Calculated properties

Q: What does hybrid DFT (HSE06) give for Cs2AgI [R-3m]?
A: The enthalpy of formation is -0.8 eV/atom.

Q: What does DFT-PBE give for Al1 Lu2 Ni3 Si4 [Ibam, No. 72]?
A: The volumetric mass density is 7.35 g/cm^3, the ΔE vs. competing phases is 22 meV atom⁻¹, the energy of cohesion is 5.16 eV/atom and the total density of states (TDOS) at E$_F$ is 0.19 per eV per atom.

Q: What does DFT-PBE give for Ag12Te5S2 [P6/mmm]?
A: The volume is 23 Å3/atom.

Q: What does DFT (r2SCAN) give for Ca1 Cu1 In2 Ni2 [P6/mmm, No. 191]?
A: The volume is 18 Å3/atom.

Q: What does r²SCAN+rVV10 give for Br3 Lu1 Y1 [C2/m, No. 12]?
A: The magnetic moment is 0.0 μ_B/atom.

Q: What does DFT (r2SCAN) give for Hg5 Na6 O8 [C2/m, No. 12]?
A: The volumetric mass density is 6.94 g/cm^3, the ΔE vs. competing phases is 21 meV atom⁻¹ and the energy of cohesion is 2.67 eV/atom.

Task: estimate the DFT (r2SCAN) result for Ag2 F7 Rb1 [Pnma, No. 62].
Answer: volume 17 Å3/atom

Q: What does DFT (r2SCAN) give for zinc-blende ZnSe?
A: The enthalpy of formation is -0.9 eV/atom.
Measurements on it find a formation enthalpy of -163 kJ/mol, or -0.8447 eV/atom (298 K).